Simulation summary

According to r2SCAN with semicore states, an O atom (bonded to 1 In, 1 Ga and 1 Zn at 1.81 to 2.12 Å) in amorphous In-Ga-Zn-O (In:Ga:Zn = 2:1:3) (non-defective cell, melt-quench realization 5) (remark: such values missed their lab check; a learned potential made the glass) has a ¹⁷O quadrupole coupling constant (C_Q) of 4.26 MHz. At the DD-PBE0 on HSE06 geometries level, Ge on Si's site next to interstitial Cu in alpha-quartz SiO2 [P3221] (charge +2, spin 1/2, about C1 symmetry, nucleus: O with 2 Si at 1.68 to 1.69 Å and 1 Cu at 1.90 Å, 1.9 Å from the atom with the most spin) shows a ¹⁷O hyperfine coupling (Axx + Ayy + Azz)/3 of -29.2 MHz, a ¹⁷O anisotropic HFCC A_aniso (A∥ = A_iso + 2A_aniso) of -7.73 MHz, a ¹⁷O quadrupolar coupling constant CQ of 5.24 MHz and an atomic spin population (Voronoi partitioning) of 0.036 electrons. At the r2SCAN meta-GGA level, O on P's site next to P on In's site in zinc-blende InP [F-43m] (charge +1, C3v symmetry, atom: the defect's P, with 3 P as neighbours) (remark: further local modes may be missing) shows an ωE (stiffest axis, all other atoms clamped) of 292 cm-1, a second-highest vibrational wavenumber from the single-atom partial Hessian (all other atoms frozen) of 291 cm-1 and a ν̃_E (softest axis, all other atoms fixed) of 266 cm-1. At the HSE06 hybrid DFT level, a Si dangling bond (backed by three N) with added O near the interface of Si3N4 on the polar faces of Al0.25Ga0.75N (1.0 Å into the amorphous Si3N4 from interface 2, the N face, (000-1), of Al0.25Ga0.75N against Si3N4) (remark: one site in one model; the passivant also bonds to other atoms) shows a M_tot (spin) for charge state 0 of 1 Bohr magnetons, a nearest-neighbor distance of the O atom, to Si, charge state 0 of 1.613 Å, an IAO partial charge on O (charge state 0) of -0.96 e and a largest atomic Hirshfeld spin population, on N, charge state 0 of 0.69 Bohr magnetons. At the r2SCAN+rVV10 level, the reaction AsH2C(CH3)3(g) + CH3* → AsHC(CH3)3* + CH4(g) (exchange with a surface group; the molecule's H atom bonds to the surface group's C atom, and the rest of the molecule stays on the surface) at a surface In atom on otherwise clean InSb(110) (a neighbouring Sb bears H, 1.80 nm² cell) (remark: not checked against measurements) shows an activation barrier from the adsorbed state of 1.10 eV, an ETS − E(separated reactants) of 0.17 eV and a backward barrier from the adsorbed products of 1.40 eV. According to TASK on r2SCAN+rVV10 geometries, 2H-phase MoTe2 (P63/mmc) with 6.25% substitution of Sb for Te (dopant density 1.6×10²¹ cm⁻³) (neutral dopants periodically arranged in the layered bulk, cell fixed to the undoped r2SCAN+rVV10 one, spin-orbit interaction omitted) (remark: not checked against measurements; one dopant per cell can't show mixed charge states) has a free holes per dopant of 1. According to r2SCAN with a full core hole, an O atom (neighbours Zn at 1.97 Å (which has 4 O), Zn at 2.01 Å (5 O), Zn at 2.01 Å (4 O), In at 2.21 Å (5 O)) in amorphous In-Zn oxide (In:Zn = 1:5) (defect-free, quenched sample 4, 1 eV broadening, energy scale calibrated to ZnO's measured peak) (remark: not checked against measurements; a learned potential made the glass) has a cross section at the 1st of 3 maxima in the O K-edge NEXAFS spectrum of 0.84 Mb, a σ_abs at O K-edge peak 2 of 3 of 0.87 Mb and an oxygen K-edge X-ray absorption cross section at peak 3 of 3 of 0.66 Mb. According to r2SCAN-D4//ωB97X-D3(BJ), the gas-phase protolysis Al(CH3)2Cl + CH3C(O)OH → Al(CH3C(O)O)(CH3)Cl + CH4 has a reaction enthalpy ΔHr (298 K) of -219.8 kJ/mol. According to HSE06 hybrid DFT, O interstitial adjacent to the Ga-terminated GaAs(001)/Al2O3 interface (1.0 Å into the amorphous Al2O3 from interface 2, the lower cation-terminated (001) face of GaAs against Al2O3, bonded to 1 Al + 2 Ga at charge +2, bonded to 1 Al + 2 Ga at charge -2) (remark: one site in one model; the defect moves or rebonds away from this site) has a M_tot (spin) for charge state 0 of 0.00 Bohr magnetons, a nearest-neighbor distance of the O atom, to Al, charge state 0 of 1.803 Å and an IAO partial charge on O (charge state 0) of -0.79 e. At the PBE0-D3(BJ)/SMD//B3LYP-D4 level, aqueous H2O2 etching of the Hf-O bond in a Hf(OH)3-OZr(OH)3 cluster modelling doped or mixed HfO2 (O-O bond of H2O2 not broken) (extra explicit waters: 3, etchant: 1 M, path: new group binds to the metal first) (remark: this method missed its lab check; includes the metal's uptake of water; the metal may hold too few waters; forms with a further bridge, which can be much lower, were left out) shows a Gibbs free energy of TS4 (Hf–O cleavage and H transfer) relative to the separated reactants at 25 °C of -34.8 kJ/mol and a relative free energy of the product complex (PC) at 25 °C, with the sum of the isolated reactants set to zero of -56.3 kJ/mol. At the r2SCAN+rVV10 level, the etch step (*Si)(*SiH)2SiH + H(g) → Si-H-Si, with the radical bridging the two atoms whose bond has parted (H• breaking the Si-Si chain bond) on (110)-oriented silicon in which every top surface atom carries one H atom (periodic slab with a lateral area of 1.25 nm²) shows a ZPE correction to the reaction energy (separated reactants → product) of 0.10 eV. At the DFT (PBEsol) level, the band of the C-H stretch of CH2 bonded to two C (the 3rd highest in wavenumber of 3 such; one mode per cell) at the reacting site after the step Ru(EtCp)2 → C14H17Ru* + H* (Ru(EtCp)2 dissociates at a C-H bond of an ethyl's CH3) on Ir(111), with a quarter layer of O in fcc hollows (2×2) (1.0 nm² cell) (remark: not checked against measurements; the product may have lower forms) shows a surface-normal component of the infrared intensity per cell of 9.8 km/mol. At the optB88-vdW//rev-vdW-DF2 level, H2* on Al/Sc-terminated Al3Sc(111) precovered with 8.6 CH3/nm² (simulation cell of 1.16 nm² in the surface plane) (remark: the same calculation in rev-vdW-DF2 missed its lab check on clean surfaces; it binds differently on the clean surface) shows a weakening of adsorption relative to the clean surface (positive if weaker) of 0.18 eV. According to G0W0@ωB97X-D3(BJ)//ωB97X-D3(BJ), gaseous IrOF3 (name: trifluorooxoiridium) (remark: not checked against measurements) has an ionization energy of occupied level 7, counted from the highest, degenerate levels grouped of 17.0 eV, an ionization energy of occupied level 8, counted from the highest, degenerate levels grouped of 17.9 eV, an ionization energy of occupied level 9, counted from the highest, degenerate levels grouped of 18.7 eV, an ionization energy of occupied level 10, counted from the highest, degenerate levels grouped of 19.1 eV, an ionization energy of occupied level 11, counted from the highest, degenerate levels grouped of 32.5 eV and an ionization energy of occupied level 12, counted from the highest, degenerate levels grouped of 36.5 eV. At the HSE06 ΔSCF on r2SCAN geometries level, an In atom (with a share of the trapped electrons; neighbours O at 2.13, 2.17, 2.23 and 2.39 Å; nearest metal Zn at 3.05 Å; 1.87 Å from the defect) at an O vacancy (charge 0; the missing O was bonded to 3 In; nearest metals In at 1.9 Å, In at 1.9 Å, In at 2.3 Å, Zn at 3.5 Å and Zn at 3.5 Å) in amorphous In-Ga-Zn-O (In:Ga:Zn = 3:1:2) (remark: not checked against measurements; a learned potential made the glass) shows a ΔEB(In 3d) with respect to the pristine-film In average of -0.22 eV. According to DFT (PBEsol), Fe at an interstitial site (Fe_i) in magnesium oxide (MgO) (at the global minimum of its migration energy profile) (remark: a rival form or path lies close; the supercell may bias an open shell's anisotropy; not checked against measurements) has a lowest eigenvalue of the elastic dipole tensor in charge state +2, with the Fermi level at the VBM (positive for lattice expansion) of 15.3 eV, an elastic dipole P_mid (intermediate eigenvalue, positive for outward expansion of the crystal), charge +2, EF = VBM of 28.2 eV and a largest principal value of the elastic dipole tensor in charge state +2 with the Fermi level at the VBM (positive for lattice expansion) of 32.0 eV. According to ωB97M-V//ωB97X-D3(BJ), the gas-phase ion-pair formation e⁻ + MgCp(NEt2) → MgCp⁻ + NEt2⁺ (rearranged) + e⁻ (remark: not checked against measurements) has a thermochemical reaction threshold ΔE(0 K) of 7.15 eV. According to harmonic transition-state theory on rev-vdW-DF2, the reaction Al(C2H5)(EtCp)* → Al(EtCp)* + C2H5* on Al-terminated NiAl(100) (remark: this method missed its lab check on barriers; an adsorbate's ring lies on the surface, and has nearly left its metal; the saddle is mainly another motion than the bond's breaking) has a log10 of the forward rate coefficient in s⁻¹ at 200 °C of 6.3, a log10 of the forward rate coefficient in s⁻¹ at 300 °C of 7.3, a log10 of the forward rate coefficient in s⁻¹ at 400 °C of 8.0 and a lg(k_rev/s⁻¹) at 300 °C, site-normalised, unit coverages of 3.9. At the r2SCAN on HSE06 geometries level, Cl on O's site next to Cl on O's site in alpha-Al2O3 [R-3c] (charge +1, spin 1/2, about C1 symmetry, nucleus: Cl with 3 Al at 2.13 to 2.31 Å, part of the defect, 2.79 Å from the atom with the most spin) (remark: this charge is never the stable one) shows a CQ(³⁵Cl) of -13.6 MHz and an atomic spin population (Voronoi partitioning) of 0.000 electrons. According to rev-vdW-DF2, the reaction H2* → 2 H* on Al-terminated γ-TiAl(110) precovered with 8.8 H per nm² (simulation cell of 1.37 nm² in the surface plane) has a H–H separation in the transition state of the bond undergoing scission of 1.14 Å, an absolute value of the transition-state imaginary frequency, frozen slab of 1234 cm-1, a Bader charge on the adsorbate in the transition state (net) of -0.88 e and a ZPE correction to the forward barrier of -0.03 eV. According to CCSD(T)//ωB97X-D3(BJ), the gas-phase dissociative ionization e⁻ + La(OMe)3 → La(OMe)2⁺ + OCH3 + 2 e⁻ (remark: not checked against measurements) has a thermochemical reaction threshold ΔE(0 K) of 9.44 eV. According to HSE06 on r2SCAN geometries, an O atom (neighbours In at 2.06 Å (which has 6 O), In at 2.13 Å (5 O), Zn at 2.14 Å (5 O), In at 2.37 Å (4 O); 3.51 Å from the defect) at an O vacancy holding one H (charge -1; as H on metal; the missing O was bonded to 2 In, 1 Ga and 1 Zn; nearest metals Ga at 1.6 Å, In at 2.1 Å, In at 2.2 Å, Zn at 2.9 Å and Zn at 3.0 Å) in amorphous In-Ga-Zn-O (In:Ga:Zn = 3:2:1) (remark: such values missed their lab check; a learned potential made the glass; it may ionize in a larger cell; metals trap two of the electrons, and in HSE06 such forms are almost never as stable as charge +1) has a ¹⁷O quadrupole coupling constant (C_Q) of -3.10 MHz and an electric field gradient asymmetry parameter of 0.29. According to PBE0-D3(BJ)//ωB97X-D3(BJ), the reactant complex of the gas-phase protolysis Pt(CH3)2(cod) + H2O2 → Pt(CH3)(OOH)(cod) + CH4 (singlet; cod: 1,5-cyclooctadiene) (remark: not checked against measurements) has an enthalpy minus the summed enthalpies of the isolated reactants, all at 298 K of -30.3 kJ/mol. According to PBEsol on HSE06 geometries, Ti on Hf's site next to Zr on Hf's site in HfO2 [Pca21] (charge +1, spin 1/2, about C1 symmetry, nucleus: Hf with 7 O at 2.09 to 2.23 Å, 2.14 Å from the atom with the most spin) (remark: hardly checked against measurements for such a metal; a lower, rearranged state exists; the electron may be partly the host's own; the isotropic part lacks core polarization) has a ¹⁷⁷Hf isotropic hyperfine parameter a_iso of -13.8 MHz and a ¹⁷⁷Hf anisotropic hyperfine parameter b (A∥ = a + 2b) of -0.36 MHz.